Simulation summary

crystal  system  theory  remark  shortest Cl-Si distance from the solute [Å]  shortest Cl-O distance from the solute [Å]  shortest Cl-Ni distance from the solute [Å]  Bader charge of the Cl solute [e]  Voronoi volume of the Cl solute [Å³]
Cl substituting for Si at the metastable form of the coincidence interface of Si-terminated NiSi2(111) with O-terminated α-quartz SiO2(0001)  solute at its lowest-energy site, one per 0.88 nm², with SiO2 strained 2.4% and 2.4% to fit a 7:4 surface-cell match at 19.1° rotation  r²SCAN  an idealized interface, with no sites tried inside the SiO2; the partner has distorted; the clean interface may be only metastable  2.17  2.83  2.90  -0.77  25.3